{"compound": "In3SbTe2", "space_group": "Immm, #71", "system": "0.5 GPa", "method": "PET-OMat-S (machine-learned potential)", "minimum optical phonon frequency ω_min at the Γ point (imaginary modes negative) [cm^-1]": 31.93}
{"compound": "Be3CdTe4", "space_group": "Pmm2, #25", "method": "DFT-HSE06", "minimum optical phonon frequency ω_min at the Γ point (imaginary modes negative) [cm^-1]": 50.17}